Calculated properties

- MgCdZn2Se2S2 (space group Cm): hybrid DFT (HSE06) formation energy per atom -1.0 eV per atom
- Ni3Te4 (space group C2/m): r2SCAN-L (remark: doubtful: it includes the strain energy of another functional's geometry) formation energy per atom -0.2 eV per atom
- SrCaLa4O8 (space group Amm2): DFT (PBEsol) formation energy per atom -3.2 eV per atom
- MgCdCu4O6 (space group Pmm2): DFT-LDA (remark: doubtful: it includes the strain energy of another functional's geometry) formation energy per atom -1.2 eV per atom
- Y3ScAl4O12 (space group Pm): MACE-MPA-0 (machine-learned potential) formation energy per atom -3.4 eV per atom
- Nb3Mn2Pd (space group P4/mmm): MACE-MPA-0 (machine-learned potential) formation energy per atom -0.2 eV per atom
- RuCo3Ag (space group R3m): MACE-MPA-0 (machine-learned potential) formation energy per atom 0.3 eV per atom
- alpha-ThSi2-type LaSi2 (space group I41/amd): r2SCAN-L (remark: doubtful: it includes the strain energy of another functional's geometry) formation energy per atom -0.7 eV per atom [experimental value: formation enthalpy = -44.4 kcal/mol, or -0.642 eV/atom (298 K)]
- FeCo4Mn (space group P6/mmm): hybrid DFT (HSE06) (remark: doubtful: it includes the strain energy of another functional's geometry) formation energy per atom 0.1 eV per atom
- LaCoInGaBi (space group P-1), P-1 order: DFT (r2SCAN) formation energy per atom -0.3 eV per atom
- YPd5Ge2 (space group Immm): vdW-DF3-opt2 (remark: doubtful: it includes the strain energy of another functional's geometry) formation energy per atom -0.7 eV per atom
- TlSrF3 (space group Pm-3m): DFT (r2SCAN) (remark: doubtful: two programs disagree under PBEsol) formation energy per atom -3.2 eV per atom
- BaCaSb (space group P4/nmm): DFT (r2SCAN) formation energy per atom -1.0 eV per atom
- Cu2SnTe3 (space group P2_1/m): rev-vdW-DF2 formation energy per atom 0.0 eV per atom [experimental value: Cu2SnTe3 (phase not stated): formation enthalpy = -118.7 kJ/mol, or -0.205 eV/atom (298 K, EMF)]
- Na2LaReN4 (space group I-4): DFT (r2SCAN) formation energy per atom -0.7 eV per atom
- La2CoGa10 (space group I4/mmm): MACE-MPA-0 (machine-learned potential) formation energy per atom -0.5 eV per atom
- In4AlAsSb4 (space group R3m): SCAN+rVV10 (remark: doubtful: it includes the strain energy of another functional's geometry) formation energy per atom -0.2 eV per atom
- Ti3Ru4Ni2Al3 (space group P-3m1), ordering with P-3m1 symmetry, 33% of pairs unlike: OFR2 (remark: doubtful: it includes the strain energy of another functional's geometry) formation energy per atom -0.8 eV per atom
- MgLuCu2 (space group Fm-3m): r2SCAN-L (remark: doubtful: it includes the strain energy of another functional's geometry) formation energy per atom -0.2 eV per atom
- Hf3Nb2C3N2 (space group I4/mmm): SevenNet-0 (machine-learned potential) formation energy per atom -1.2 eV per atom
- Mg6S5Se (space group R3m): DFT (PBEsol) formation energy per atom -1.4 eV per atom
- LaRh2Ga2 (space group P4/nmm): PET-OMat-S (machine-learned potential) formation energy per atom -0.8 eV per atom
- MgAg2SnSe4 (space group I-42m): DFT (r2SCAN) formation energy per atom -0.6 eV per atom
- NaClF (space group I4/mmm): WC formation energy per atom -2.0 eV per atom
- Sn2Ge2As3P (space group C2): DFT (r2SCAN) formation energy per atom 0.2 eV per atom
- Ti4N3 (space group R-3m): PET-MAD-S 1.6 (machine-learned potential) formation energy per atom -1.8 eV per atom
- In3AlP2Sb2 (space group Pm): DFT (r2SCAN) formation energy per atom -0.3 eV per atom
- Sn5Ge2Pb3 (space group R3m): rSCAN (remark: doubtful: it includes the strain energy of another functional's geometry) formation energy per atom 0.2 eV per atom
- Nb4Ru5Al (space group P4/mmm): DFT (PBEsol) formation energy per atom -0.3 eV per atom
- InTlF6 (space group P3): DFT (PBEsol) formation energy per atom -2.1 eV per atom
- Co3PtAl4 (space group Pmmm): r2SCAN-L (remark: doubtful: it includes the strain energy of another functional's geometry) formation energy per atom -0.6 eV per atom
- Gd3In3Si (space group Imm2): DFT (PBEsol) formation energy per atom -0.5 eV per atom